Computed values

* F-43m AlP containing 3.8×10²⁰ cm⁻³ of Be_Al defects (1.56% of Al sites), periodic array of neutral dopants, at the undoped r2SCAN lattice, no spin-orbit coupling: HSE06 on r²SCAN geometries (remark: not checked against measurements) dopant scattering strength for holes 0.12 eV from the band edge at scattering vector 0.50 Å⁻¹, as rms matrix element times cell volume 33 eV Å³
* ZnTe (space group F-43m) doped with Cu to 1.1×10²¹ cm⁻³ (6.25% substitution of Zn), periodic array of neutral dopants, at the undoped r2SCAN+rVV10 lattice, no spin-orbit coupling: TASK on r²SCAN geometries (remark: not checked against measurements) dopant scattering strength for holes 0.23 eV from the band edge at scattering vector 0.73 Å⁻¹, as rms matrix element times cell volume 150 eV Å³